{"formula": "Nb3V3Sn2", "sg": "R32", "xc": "DFT-PBE", "total magnetic moment per atom [μB/atom]": 0.00}
{"formula": "Co2Mn3CrO8", "sg": "R-3m", "xc": "DFT-r2SCAN", "mean atomic volume [Å³/atom]": 10.4}